Simulation summary

formula	space group	case	method	remark	result
K2O	Pnma	-	a fit to the RPA's screening (on r2SCAN's bands)	-	inverse range of the screening 1.31 Å⁻¹
CsSbTe2	R-3m	-	G0W0@r2SCAN (with r2SCAN's spin-orbit coupling added)	-	calculated least direct gap by G0W0 with spin-orbit coupling 1.54 eV; calculated excess of the least direct gap over the band gap by G0W0 with spin-orbit coupling 0.42 eV
rock salt NSc	Fm-3m	-	AMSET (on r2SCAN's bands)	-	mobility of electrons in the cell 893.1 cm²/(V s); mobility of holes in the cell 405.8 cm²/(V s)
BNiSb2	P21/c	-	r2SCAN+rVV10	-	calculated band gap 0.00 eV
AsInMn	P4/nmm	-	r2SCAN	-	volume 23.7 Å³ per atom
Ba2CuN3Zr	P4/nmm	-	r2SCAN+rVV10	-	net moment 0.00 μB per atom
Cl13PRe2	P21/m	-	r2SCAN+rVV10	-	energy of formation -0.92 eV per atom
C36N2S5	C2	(201) face	r2SCAN+rVV10	may be polar	surface energy 0.24 J/m²